Q: What does PBEsol+SOC give for MnRuSi₂Y (I4̄m2)?
A: The DOS within ~0.4 eV of EF is 0.502 states/eV per atom, the highest spin moment of any atom is 2.601 μ_B and the max. abs. orbital moment on a single atom is 0.038 μ_B.

Q: What does DFT (PBEsol) give for CTi₂ (P3̄m1)?
A: The DOS within ~0.4 eV of EF is 0.851 states/eV per atom, the orientationally averaged unscreened plasma frequency is 3.323 eV, the in-plane Drude plasma frequency is 3.691 eV, the Drude plasma frequency for light polarized along c is 2.426 eV, the ⟨ρλ⟩ (orientational average) is 14.72 10⁻¹⁶ Ω m² and the ab-plane ρ × λ is 11.94 10⁻¹⁶ Ω m².